HSEsol gives Cu8GeS6 in Pmn21 an E_form of -0.33 eV per atom. As measured, it has a formation enthalpy of -429 kJ/mol (298 K, EMF).

r2SCAN+rVV10 gives the (11-20) surface of NaAl2GeAs in P3m1 a surface energy of 0.79 J m⁻².

r2SCAN0 gives Re2Rb4O9 in P21 a calculated E_g^dir of 5.05 eV, a ρ of 4.73 g/cm^3 and a formation energy ΔE_cp relative to the most competing phases of 33 meV/atom.

r2SCAN gives MoSi12As6 in R-3 (spin polarisation off) a ρ of 3.62 g/cm^3, an atomisation energy per atom of 3.99 eV per atom and an electronic density of states at the Fermi level N(E_F) of 0.119 per eV per atom.

r2SCAN predicts that AlZr2 in Cmmm has a cell volume per atom of 20.5 Å³/atom.

HSEsol gives AuAgICl in Cc an ε_s of 6.1.

r2SCAN predicts that Cu3YCa2O6 in C2/m has a G-modulus of 66 GPa and a tensile modulus of 171 GPa.

HSE06 with spin-orbit coupling gives CuAgSb2Se4 in C2/c an E_g,dir − E_g (HSE06+SOC) of 0.18 eV and a HSE06 band gap reduction due to spin-orbit coupling of 0.03 eV.

r2SCAN+U predicts that MoNaO2 in P63/mmc (temperature: 300) (remark: without scattering by spins) has a lattice thermal conductivity along the most conductive direction at room temperature (BTE, r2SCAN+U) of 22.98 W/m-K, a κ_l,avg (300 K, isotopically pure, BTE, r²SCAN+U) of 18.86 W/m-K, a lattice thermal conductivity along the a axis at room temperature from the Boltzmann transport equation with r2SCAN+U of 22.98 W/m-K, a b-axis κ_L at room temperature from the phonon BTE with r2SCAN+U of 22.98 W/m-K and a κ_L along c at room temperature (r2SCAN+U, phonon BTE) of 7.02 W/m-K.

r2SCAN, at 300 K with vibrations predicts that LaRhSn in P-62m has an equilibrium volume at room temperature (r2SCAN + phonons) of 23.31 Å³/atom.

a photodiode's simulation (drift-diffusion from r2SCAN and HSE06, with an input set by hand) predicts that Ga2PbO5 in C2/c (wavelength: 355, thickness: 2000, diameter: 80, bias: 5, gap: HSE06, bands: semilocal, shift: 0.54) (remark: with an input set by hand) has a photodiode 3 dB bandwidth of 3.91 GHz, a quantum efficiency η at λ = 355 nm of 98 %, a η × f_3dB of 3.84 GHz and a photocurrent density at saturation of 430.2 A/cm².

Meep, on r2SCAN+rVV10 with the gap of HSE06 gives ZnCd2Hg3P12 in C2221 a wire-grid polarizer extinction ratio at 365 nm of 47.8 dB and an optical transmission through the wire-grid polarizer (WGP) at 365 nm of 59 %.